With r²SCAN+rVV10, we obtain for orthorhombic Zn₄Se₃S (#25) a modulus of elasticity in shear of 31 GPa and a modulus of elasticity in tension of 81 GPa. With DFT-r2SCAN, we obtain for AuAlS2 (I-42d) a calculated smallest valence-to-conduction band separation at the same k-point of 1.28 eV. Calculations on Pb2La2O7 (Fd-3m) with DFT-r2SCAN yield a V/N of 15.2 A^3/atom. Calculations on orthorhombic GaSm₃S₆ (#58) with DFT-HSE06 (remark: 4f levels left out) yield a calculated energy band gap of 1.58 eV. Calculations on tetragonal Zr₃GeO₈ (#121) with DFT-r2SCAN yield a STH level depth of 1.36 eV and an E_ST(h⁺) of 0.42 eV. Calculations on hexagonal Ti₃C₂As (#194) with DFT-r2SCAN yield a mass per unit volume of 5.51 g cm⁻³, an energy above the convex hull of competing phases of -5 meV per atom, a cohesive energy (E_coh) of 6.37 eV/atom and a N(E_F) of 0.57 per eV per atom. Calculations on monoclinic Sb₄Te₅Se (#8) with r²SCAN+rVV10 yield a bulk modulus K of 31 GPa. With r²SCAN+rVV10, we obtain for orthorhombic OsZrH₃(010) surface (#63) a surface formation energy of 1.02 J/m2. Calculations on a neutral Te vacancy in AgAlTeSe (I212121) (Te-rich) with r²SCAN+rVV10 yield a ΔE_f of 2.58 eV. Calculations on the (001) surface of Nb3NiSi3 (C2/m) (no spin) with DFT-PBEsol yield an electron work function of 4.37 eV. Calculations on tetragonal Y₅CS₄ (#87) with r²SCAN+rVV10 yield a V/N of 20.1 A^3/atom. With DFT-r2SCAN, we obtain for the (110) surface of cubic LaAlO3 (Pm-3m) (remark: may be polar) a surface formation energy of 4.56 J/m2. With DFT-PBEsol, we obtain for rhombohedral ZrHfN₂ (#166) a mass per unit volume of 10.65 g cm⁻³, an energy above the convex hull of competing phases of 28 meV per atom and a N(E_F) of 0.31 per eV per atom. Calculations on orthorhombic GaZn₃Li (#63) with r²SCAN+rVV10 yield a degree of elongation of the equilibrium particle shape of 1.1, an equilibrium morphology flatness of 1.284, a percentage area of the main crystallographic form in the equilibrium habit of 30 %, an average surface energy γ_avg of the Wulff particle of 0.97 J/m2, an E_f of a 5 nm nanoparticle of 0.000 eV/atom and a Wulff crystal sphericity of 0.93. With HSEsol, we obtain for K7NaCa8Bi8Cl48 (P-3) a mass per unit volume of 2.92 g cm⁻³ and an energy above the convex hull of competing phases of 2 meV per atom. With DFT-HSE06, we obtain for Bi2In2Se5 (P3m1) a calculated smallest valence-to-conduction band separation at the same k-point of 0.81 eV.